Calculated properties

1. AgFeRh4AlGa (I-4m2): r2SCAN N(E) within ~0.4 eV of E$_{F}$ 0.441 states/eV per atom, spin polarization around the Fermi energy -20.05 %, max. atomic spin moment m$_{s}$ 3.386 μB
2. Ba6In2O (P21/c), neutral N interstitial, 36-atom cell: PBEsol N(E) within ~0.4 eV of E$_{F}$ 0.910 states/eV per atom
3. Pt$_{2}$Si (I4/mmm): r2SCAN N(E) within ~0.4 eV of E$_{F}$ 0.254 states/eV per atom
4. Ta$_{2}$W$_{3}$S$_{10}$ (Cm): rVV10 N(E) within ~0.4 eV of E$_{F}$ 0.355 states/eV per atom